First-principles data

Task: estimate the r2SCAN result for the neutral nitrogen vacancy (next to 1 Ge and 3 Si) in SnGe2Si3N8 (space group R-3m) (28-atom cell).
Answer: average outward displacement of the defect's nearest neighbors 0.054 Å and maximum host-atom displacement 0.095 Å

Q: What does r2SCAN+SOC give for the (001) surface of Pt2Pd5 (space group C2/m) (18.2 Å film) (remark: doubtful: it includes the strain energy of another functional's geometry)?
A: The specific surface energy is 1.85 J/m².

Task: estimate the r2SCAN result for Sn substituting for Mg (next to 4 Mg and 4 Zr) in Mg2ZrRh (space group F-43m) (1 in 16).
Answer: a 6.617 Å, ⟨d⟩ from the doped site to its 8 NNs 2.899 Å and relative change in volume per atom 0.378 %

Q: What does r2SCAN give for FeCaO2Cl (space group C2/m) (remark: not the ground state)?
A: The magnetic moment per atom is 1.00 μB/atom.